DFT results

PBEsol on HSE06 geometries gives a substitutional Co dopant (CoSi) in Si (charge -2, spin 3/2, about Td symmetry, nucleus: Co with 4 Si at 2.31 Å, part of the defect and with the most spin) (remark: sensitive to the k-mesh) a net spin on the atom (in its Voronoi cell) of 1.218 electrons.